Simulation summary

PBEsol gives the (11$\bar{2}$0) surface plane of CoCuAl$_{3}$ intermetallic (space group R3m) (5.5 Å film) a DOS near E$_{F}$ (about ±0.2 eV) of 0.716 states/eV per atom, an electron spin polarization in an energy window around E$_{F}$ of -39.57 % and a largest single-site spin moment (m$_{max}$) of 1.488 μ_B.